Simulation summary

O at the Ru(0001)/TiN(111) coincidence interface with N-terminated TiN, 1 solute per 1.01 nm², 16:13 surface unit cell match, twist angle 13.9°, TiN strain 0.3% and 0.3% by RPBE (remark: the same calculation in r2SCAN missed its lab check; an idealized interface, with no sites tried inside the TiN) → Rice-Wang change in the work of separation per solute atom (negative if embrittling) (solute on the TiN fracture surface) -0.49 eV
substitutional Al on Co sites at the Σ11 (113)[1-10] symmetric tilt grain boundary of fluorite-type CoSi2, solute coverage of one atom per 0.94 nm² by DFT (r2SCAN) (remark: not checked against measurements; the host has moments that may be an artifact; the fracture surfaces are metastable) → Rice-Wang change in the work of separation per solute atom (negative if embrittling) (solute left where the cleavage finds it) -1.27 eV, change in the work of separation per area (solute left where the cleavage finds it) -0.22 J/m², free-surface segregation energy from a substitutional site in bulk CoSi2 (negative if bound) (solute left where the cleavage finds it) -2.16 eV
Ti at the [-111] Σ13 (431) symmetric tilt grain boundary in fcc Cu, solute coverage of one atom per 0.98 nm² by RPBE (remark: only its sign in r2SCAN was checked against measurements) → Rice-Wang change in the work of separation per solute atom (negative if embrittling) (solute at its most stable site on either fracture surface) 0.16 eV
Ti solute at the bcc Mo Σ5 (001) twist grain boundary, solute coverage of one atom per 0.99 nm² by DFT (PBEsol) (remark: only its sign in r2SCAN was checked against measurements) → Rice-Wang change in the work of separation per solute atom (negative if embrittling) (solute at its most stable site on either fracture surface) -0.33 eV
In at the Mo/α-Al2O3 coincidence phase boundary, (110) plane of Mo against the Al-terminated (0001) plane of α-Al2O3, 1 solute per 0.77 nm², 11:4 surface unit cell match, twist angle 7.1°, Al2O3 strain 2.4% and -3.9% by RPBE (remark: the same calculation in r2SCAN missed its lab check; an idealized interface, with no sites tried inside the Al2O3; the cell's two interfaces act on each other across the thin layer) → Rice-Wang change in the work of separation per solute atom (negative if embrittling) (solute on the Mo fracture surface) -1.67 eV
S at the Σ5 (210)[001] symmetric tilt grain boundary in fcc Rh, one solute atom per 0.81 nm² by DFT (r2SCAN) (remark: only its sign was checked against measurements; the host has moments that may be an artifact) → Rice-Wang change in the work of separation per solute atom (negative if embrittling) (solute at its most stable site on either fracture surface) -1.98 eV, change in the work of separation per area (solute at its most stable site on either fracture surface) -0.39 J/m²
interfacial B at coincident Mo(110)/w-AlN(000-1) (N-terminated), 1 solute per 0.84 nm², 6:5 surface unit cell match, twist angle 19.5°, AlN strain 1.4% and -0.6% by RPBE (remark: the same calculation in r2SCAN missed its lab check; an idealized interface, with no sites tried inside the AlN; includes a transfer of charge that parted faces wouldn't have) → Rice-Wang change in the work of separation per solute atom (negative if embrittling) (solute on the AlN fracture surface) -3.77 eV
Ti substituting for Cu at the (211) twin boundary in θ-CuAl2, solute coverage of one atom per 0.74 nm² by RPBE (remark: not checked against measurements; a lower, rearranged form isn't counted) → Rice-Wang change in the work of separation per solute atom (negative if embrittling) (solute at its most stable site on either fracture surface) -0.09 eV